| compound | symmetry | system | theory | remark | result |
|---|---|---|---|---|---|
| α-Al2O3 | R-3c | Cl on O's site next to Ga on Al's site, charge 0, spin 1/2, about C1 symmetry, nucleus: O with 3 Al at 1.81 to 1.93 Å, 2.42 Å from the atom with the most spin | hybrid DFT (HSE06) | this charge is never the stable one | ¹⁷O isotropic hyperfine coupling constant -33.8 MHz; A_dip(¹⁷O) (A∥ = A_iso + 2A_dip) -4.80 MHz; ¹⁷O quadrupole coupling constant 2.30 MHz; electric field gradient asymmetry parameter 0.82; N↑ − N↓ in the atom's Voronoi cell 0.036 electrons; net s-electron spin within the atom's projector augmented-wave sphere 0.004 electrons |
| monoclinic HfO2 | P21/c | Nb substituting for Hf adjacent to N substituting for O, charge +1, spin 1/2, on the O site with 3 Hf at a mean 2.08 Å, about C1 symmetry, nucleus: O with 1 Nb at 1.92 Å and 2 Hf at 2.15 to 2.23 Å, 2.65 Å from the atom with the most spin | r²SCAN on HSE06 geometries | this charge is never the stable one; in a test radical the isotropic part was over 25% off the all-electron value | ¹⁷O isotropic hyperfine coupling constant -18.7 MHz; A_dip(¹⁷O) (A∥ = A_iso + 2A_dip) -12.2 MHz |
| monoclinic ZrO2 | P21/c | N on O's site next to interstitial F, charge -1, spin 1/2, on the O site with 3 Zr at a mean 2.09 Å, about C1 symmetry, nucleus: O with 3 Zr at 2.05 to 2.11 Å, 2.45 Å from the atom with the most spin | DD-PBE0 on HSE06 geometries | this charge is never the stable one | ¹⁷O isotropic hyperfine coupling constant -29.8 MHz; A_dip(¹⁷O) (A∥ = A_iso + 2A_dip) -12.0 MHz; N↑ − N↓ in the atom's Voronoi cell 0.070 electrons |